Calculated properties

[GGA-PBEsol] half-Heusler MgCuBi (space group F-43m), Ge substituting for Bi, 1 in 8 (remark: doubtful): ΔE_sub = 0.04 eV
[r²SCAN] Cu2GaAlO4 (space group P-3m1), Cd substituting for Ga, 1 in 4 (remark: doubtful: it includes the strain energy of another functional's geometry): ΔE_sub = 4.10 eV
[GGA-PBEsol] Co3NiSi8 (space group Cmmm, No. 65), gold dopant on a cobalt site (Au_Co) (site 2 of 2), site fraction 1/6: ΔE_sub = 2.36 eV
[DFT-LDA] yttrium orthoniobate (space group P2/c, No. 13), molybdenum dopant on a niobium site (Mo_Nb), site fraction 1/4 (remark: doubtful: it includes the strain energy of another functional's geometry): ΔE_sub = 2.68 eV
[MACE-MPA-0+D3(BJ) (machine-learned potential)] As2GaIn (space group P3m1, No. 156), germanium dopant on an arsenic site (Ge_As) (next to 1 Ga and 3 In), site fraction 1/18: ΔE_sub = 0.86 eV
[PET-OMat-S (machine-learned potential)] GeSiW (space group I4mm, No. 107), bismuth dopant on a germanium site (Bi_Ge), site fraction 1/9: ΔE_sub = 2.97 eV
[DFT-LDA] C4MoSi3 (space group P3m1, No. 156), aluminum dopant on a silicon site (Al_Si) (site 3 of 3), site fraction 1/12 (remark: doubtful: it includes the strain energy of another functional's geometry): ΔE_sub = 1.09 eV
[GGA-PBE] GeSi (space group Pmma, No. 51), phosphorus dopant on a silicon site (P_Si), site fraction 1/16 (remark: doubtful: it includes the strain energy of another functional's geometry): ΔE_sub = 0.50 eV
[GGA-PBE] GeNi4Si3 (space group R3, No. 146), lead dopant on a germanium site (Pb_Ge), site fraction 1/4 (remark: doubtful: it includes the strain energy of another functional's geometry): ΔE_sub = 2.26 eV
[RPBE] TaSiC2 (space group P3m1), Sb substituting for Ta (site 1 of 2), 1 in 8 (remark: doubtful: it includes the strain energy of another functional's geometry): ΔE_sub = 3.62 eV
[PBE+D3(BJ)] Ga4SSe3 (space group P3m1, No. 156), mercury dopant on a gallium site (Hg_Ga) (site 2 of 4), site fraction 1/16 (remark: doubtful): ΔE_sub = 1.36 eV
[MACE-MPA-0+D3(BJ) (machine-learned potential)] Si2N2O (space group Cmc21), Ge substituting for Si, 1 in 12: ΔE_sub = 2.87 eV
[GGA-PBE] MoN2Zr (space group P-6m2, No. 187), oxygen dopant on a nitrogen site (O_N), site fraction 1/18 (remark: doubtful: it includes the strain energy of another functional's geometry): ΔE_sub = -1.23 eV
[PET-MAD-S 1.6 (machine-learned potential)] N3Nb2Ta (space group P-6m2, No. 187), bismuth dopant on a niobium site (Bi_Nb), +1.5% biaxial strain in the (0001) plane, 1/8 doping: ΔE_sub = 6.38 eV
[GGA-PBEsol] Ga2InP3 (space group I-4m2, No. 119), silicon dopant on a gallium site (Si_Ga), site fraction 1/10: ΔE_sub = 1.34 eV
[vdW-DF-cx] Ga4Te3Se (space group P3m1), Sb substituting for Te (site 2 of 3), 1 in 12 (remark: doubtful: it includes the strain energy of another functional's geometry): ΔE_sub = 1.06 eV
[DFT-LDA] molybdic oxide-II, nitrogen dopant on an oxygen site (N_O) (site 2 of 3), site fraction 1/24 (remark: doubtful: it includes the strain energy of another functional's geometry): ΔE_sub = 4.25 eV
[LAK] rock-salt titanium(III) nitride (space group Fm-3m, No. 225), lead dopant on a titanium site (Pb_Ti), site fraction 1/16 (remark: doubtful: it includes the strain energy of another functional's geometry): ΔE_sub = 9.04 eV
[GGA-PBEsol] TaAl3 (space group Cmmm), Hf substituting for Ta, 1 in 9: ΔE_sub = -0.41 eV
[MACE-MPA-0 (machine-learned potential)] Si4Ge3Sn (space group P3m1), Bi substituting for Sn, 1 in 4: ΔE_sub = 0.60 eV
[GGA-PBE] Li8OS3 (space group Pm-3m, No. 221), arsenic dopant on an oxygen site (As_O), site fraction 1/4: ΔE_sub = 4.20 eV
[PET-OMat-S (machine-learned potential)] CMoNTi (space group P3m1, No. 156), indium dopant on a molybdenum site (In_Mo), site fraction 1/9: ΔE_sub = 2.71 eV
[PET-OMat-S+D3(BJ) (machine-learned potential)] AsGaIn4P4 (space group Cm, No. 8), germanium dopant on a phosphorus site (Ge_P) (site 1 of 4), site fraction 1/12: ΔE_sub = 1.32 eV
[DFT-LDA] Al2GaInO6 (space group R3, No. 146), germanium dopant on an aluminum site (Ge_Al) (site 2 of 2), site fraction 1/8 (remark: doubtful: it includes the strain energy of another functional's geometry): ΔE_sub = 5.54 eV
[PET-OMat-S+D3(BJ) (machine-learned potential)] bismuth selenide iodide (space group Pnma, No. 62), tellurium dopant on an iodine site (Te_I), site fraction 1/8: ΔE_sub = 1.51 eV
[PET-OMat-S (machine-learned potential)] Ga2In3La3Tl (space group P3, No. 143), lead dopant on a gallium site (Pb_Ga) (next to 3 In and 6 La), site fraction 1/6: ΔE_sub = 0.17 eV
[DFT-LDA] Li3Bi (space group P63/mmc), Se substituting for Bi, 1 in 6: ΔE_sub = -0.74 eV
[r²SCAN] MoSSe (space group Cm), I substituting for S (site 4 of 4), 1 in 8 (remark: doubtful: it includes the strain energy of another functional's geometry): ΔE_sub = 2.09 eV
[SevenNet-0+D3(BJ) (machine-learned potential)] S3SeSnTi (space group P3m1, No. 156), nitrogen dopant on a sulfur site (N_S) (site 1 of 3), +1.6% biaxial strain in the (0001) plane, 1/12 doping: ΔE_sub = 2.29 eV
[GGA-PBEsol] CGeSi4 (space group P3m1, No. 156), indium dopant on a germanium site (In_Ge), 1 in every 4, with -2% equibiaxial strain parallel to (0001) in the ordered crystal's frame: ΔE_sub = 1.10 eV
[SevenNet-l3i5 (machine-learned potential)] MgGaAlO4 (space group Imma), Cu substituting for Mg, 1 in 4: ΔE_sub = 5.01 eV
[PET-OMat-S (machine-learned potential)] scandium orthoaluminate (space group R32, No. 155), gallium dopant on an aluminum site (Ga_Al), site fraction 1/8: ΔE_sub = 2.88 eV